crystal & case & functional & remark & result \\
\hline
clean W(100) & one impact of a neutral 25 eV He atom, perpendicular impact on a slab at 0 K, lateral offsets of 1.08 Å from an uppermost W and 1.44 Å from W lying 1.5 Å below the top, depth positive below the highest host atom & r²SCAN molecular dynamics & one trajectory, not a mean & kinetic energy of the projectile (at 39.8 fs) 20.51 eV \\
the aqueous equilibrium [Fe(H2O)6]³⁺ + CH3O3S⁻ ⇌ [Fe(CH3O3S)(H2O)5]²⁺ + H2O & ligand, in any protonation state: methanesulfonate & ωB97M-V/C-PCM//B3LYP-D4 with no outer waters & the same calculation in ωB97M-V/SMD missed its lab check & log10 of the binding constant at 25 °C 13.1 \\
Si3Ge (space group P-4m2) in which Ga replaces 2.08% of the Ge atoms (2.5×10²⁰ cm⁻³) & ordered alloy, periodically repeated neutral dopants, lattice constants fixed at the undoped r2SCAN values & DFT (r2SCAN) & not checked against measurements & mean linear lattice strain if the cell were freed 0.004 %; lattice strain along c if the cell were freed 0.047 %; lattice strain perpendicular to c if the cell were freed -0.018 %; linear lattice strain per dopant density 0.15 Å³; calculated change in the band gap from the dopants' lattice strain alone -0.003 eV \\
InCl3 adsorbed on TiN(111) terminated by a NH monolayer that continues the N sublattice & not dissociated, surface concentration 1.08E14 cm-2 & r²SCAN+rVV10 & an idealized termination & net Bader charge on the adsorbate -0.21 e; work function change on adsorption 2.86 eV \\
the gas-phase reaction Zr(N(CH3)2)3Cp → Zr(N(CH3)2)2Cp + N(CH3)2 & - & a collision-limit estimate on PBE0-D3(BJ) with Lindemann falloff & not checked against measurements & log10 of an upper bound on the rate constant in s⁻¹ (300 °C, in 100 Pa of N2) -10.2 \\
surface-bound PH2 on aluminum-terminated RuAl(100) & - & rev-vdW-DF2 & this method missed its lab check & formation energy (against PH3(g) and H2(g)) -1.02 eV \\
amorphous InGaZnO4 (cooled at 3 K/ps) & O atom (bonded to 1 In, 1 Ga and 2 Zn at 1.88 to 2.57 Å), defect-free, quenched sample 8 & HSE06 on r²SCAN geometries & such values missed their lab check; a learned potential made the glass & quadrupole coupling C_Q of ¹⁷O 4.05 MHz \\
amorphous oxide of In and Ga in the atomic ratio 2:1 & O atom (bonded to 3 In and 1 Ga; 3.85 Å from the defect) at an O vacancy holding two H (charge +2; as one H on metal and a hydroxyl; the missing O was bonded to 4 In; nearest metals In at 2.1 Å, In at 2.2 Å, In at 2.3 Å, In at 2.6 Å and In at 3.6 Å) & DFT (r2SCAN) & such values missed their lab check; a learned potential made the glass & quadrupole coupling C_Q of ¹⁷O -1.85 MHz; field-gradient asymmetry η 0.73 \\